First-principles data

| Crystal | System | Functional | Remark | Isotropic hyperfine constant a_iso of ¹³⁹La [MHz] | Axial component T of the ¹³⁹La A-tensor (A∥ = a_iso + 2T) [MHz] |
|---|---|---|---|---|---|
| hexagonal lanthanum sesquioxide | complex of aluminum replacing lanthanum and fluorine replacing oxygen, charge 0, spin 1/2, on the O site with 6 La at a mean 2.73 Å, about C1 symmetry, nucleus: La with 7 O at 2.33 to 2.74 Å, 3.86 Å from the atom with the most spin | DFT-HSE06 | the cell is far too small for this state; the isotropic part lacks core polarization | 22.1 | -0.35 |